DFT results

At the r²SCAN on HSE06 geometries level, Cl on O's site next to interstitial H in monoclinic ZrO2 (P21/c) (charge -1, spin 1/2, on the O site with 3 Zr at a mean 2.09 Å, about C1 symmetry, nucleus: Zr with 6 O at 2.04 to 2.38 Å, 1 H at 2.11 Å and 1 Cl at 2.73 Å, 3.56 Å from the atom with the most spin) (remark: not checked against measurements) shows a quadrupole coupling eQVzz/h of ⁹¹Zr of -38.5 MHz.